1. fluorite-type CaF$_{2}$, migration of the F vacancy, +1 charge state: RPA+ on HSE06's orbitals migration barrier for the shortest hop (2.72 Å) 0.29 eV
2. cubic GaZnScY (F$\bar{4}$3m), (111)-oriented surface, a half layer of Zn termination above Sc: DFT-r2SCAN vacuum work function 3.65 eV
3. U2Ti (P6/mmm), (10-10) surface, ending in half a plane of Ti over U: DFT-r2SCAN mean of the two principal surface stresses (tension positive) 2.5 N/m
4. monoclinic TiSi$_{2}$O$_{6}$ (C2/c), Al$_{Si}$: r2SCAN with HSE06 band edges (remark: further charges may be stable) full width at half maximum of the emission band at 300 K for electron capture at charge 0 0.79 eV
5. cubic Na$_{3}$SbO$_{3}$ (I$\bar{4}$3m), Vac$_{Sb}$: r2SCAN with HSE06 band edges (remark: further charges may be stable) N$_{unpaired}$ (q = +1) 0.00, N$_{unpaired}$ (q = 0) 1, N$_{unpaired}$ (q = -1) 2, N$_{unpaired}$ (q = -2) 1, N$_{unpaired}$ (q = -3) 0.00
6. InN, In-site vanadium, in equilibrium with the competing phases the host would decompose into: r2SCAN with HSE06 band edges (remark: further charges may be stable; Its formation energy is below zero at every Fermi level, so either the crystal takes up this defect in bulk, or a competing phase that would limit it isn't listed) formation energy (charge +2, Fermi level at VBM) -1.96 eV, formation energy (charge +1, Fermi level at VBM) -1.30 eV
7. Ca3WO6 (P21/c), Cl on O's site, site 4e at 0.26 0.73 0.43: r2SCAN with HSE06 band edges (remark: further charges may be stable) ε(0/+1) − E$_{v}$ 3.85 eV, E$_{c}$ − ε(0/+1) 0.83 eV
8. ZnO, O$_{i}$: r2SCAN with HSE06 band edges (remark: further charges may be stable) zero-phonon line (ZPL) for hole capture at q = -2 2.30 eV, lattice reorganization energy λ (h⁺ capture, initial q = -2) 0.61 eV, average phonon energy for hole capture in charge state -2 49 meV, lower limit of the Huang-Rhys parameter for hole capture at q = -2 12.5, classical nonradiative hole-trapping barrier (defect charge -2 before capture) 1.17 eV, luminescence band maximum for radiative capture of a hole by the defect with charge -2 1.69 eV
9. monoclinic NpGeI$_{6}$ (C2/m): r2SCAN+rVV10 cell volume per atom 40.5 Å3/atom
10. monoclinic GaScO$_{3}$ (C2/c), Vac$_{Sc}^{0}$, lattice site 4e, (x, y, z) = (0, 0.1, 0.25), at the Sc-rich chemical potential: DFT-r2SCAN unrelaxed formation energy E$_{f}$ 15.51 eV, total magnetic moment change ΔM 1 μB
11. tetragonal Ni$_{2}$CaAs$_{2}$ (I4/mmm), (101)-oriented surface, As termination above Ni: DFT-r2SCAN mean of the two principal surface stresses (tension positive) 1.2 N/m
12. monoclinic Fe$_{3}$Ba$_{4}$Se$_{10}$ (P2$_{1}$/c), (010)-oriented surface, Se termination above a half layer of Fe, Se, Se, Ba, Ba and Fe: r2SCAN+rVV10 surface energy σ 0.60 J/m2
13. monoclinic Ca$_{3}$Ge$_{2}$P$_{4}$ (P2$_{1}$/c), Si$_{P}$, Wyckoff position 4e at (0.49, 0.2, 0.77): r2SCAN with HSE06 band edges N$_{unpaired}$ (q = 0) 1, N$_{unpaired}$ (q = -1) 0.00
14. ZrCuGe2 (P4/nmm), dilute Te solute: DFT-r2SCAN (remark: it replaces Ge; with a chemical potential of -0.12 eV for the replaced atom) ΔH$_{sol}$ (elemental solute reference) -0.07 eV
15. TiSn7O16 (Immm), Ti vacancy: r2SCAN with HSE06 band edges zero-phonon line (ZPL) for hole capture at q = -1 1.90 eV, lattice reorganization energy λ (h⁺ capture, initial q = -1) 1.41 eV
16. tetragonal Zn$_{3}$Pt$_{4}$Mn (I4/mmm), (001)-oriented surface, a half layer of Zn termination above 2 Pt: DFT-r2SCAN vacuum work function 4.16 eV
17. monoclinic GaBa$_{2}$GeN (P2$_{1}$/m), Vac$_{Ge}$: r2SCAN+rVV10 with HSE06 band edges (remark: further charges may be stable) ε(+1/+2) − E$_{v}$ 0.34 eV, E$_{c}$ − ε(+1/+2) 0.04 eV, ε(0/+1) − E$_{v}$ 0.37 eV, E$_{c}$ − ε(0/+1) 0.01 eV
18. tetragonal Sn$_{3}$AuSe$_{2}$ (I4/mmm), (101)-oriented surface, a half layer of Sn termination above Se, Sn and Au: r2SCAN+rVV10 surface relaxation Δz of the outer Sn atoms (relative to the slab center, outward positive) -0.36 angstrom
19. monoclinic Sr$_{3}$B$_{2}$S$_{6}$ (C2/c), Vac$_{S}$, 8f (0.07, 0.2, 0.93), growth conditions giving the lowest defect formation energy: r2SCAN with HSE06 band edges midgap formation energy 2.93 eV
20. triclinic ordered Hf$_{0.875}$Ti$_{0.125}$O$_{2}$ (P1): DFT-r2SCAN cell volume per atom 11.0 Å3/atom
21. rhombohedral Zn$_{2}$GeO$_{4}$ (R$\bar{3}$), (11$\bar{2}$0)-oriented surface, O termination above 2 O, from the bulk band edges: DFT-HSE06 E$_{vac}$ − E$_{CBM}$ 5.00 eV
22. orthorhombic Si$_{2}$N$_{2}$O, diffusion of interstitial P, +1 charge state: RPA+ on r2SCAN's orbitals (remark: this method missed its lab check) activation energy for migration along [0 0 1] 0.98 eV
23. rhombohedral TaLiO$_{3}$ (R3c), vacancy-mediated F diffusion on the O sublattice, +1 charge state: DFT-r2SCAN migration barrier at least along [1 2 $\bar{1}$] 2.03 eV, energy at the top of the highest solute-atom jump 2.03 eV, activation barrier for 3D migration (upper bound) 2.00 eV
24. polar orthorhombic HfO$_{2}$, vacancy-mediated S diffusion on the O sublattice, +2 charge state: RPA+ on HSE06's orbitals (remark: this method missed its lab check) activation energy for migration along [0 0 1] 1.70 eV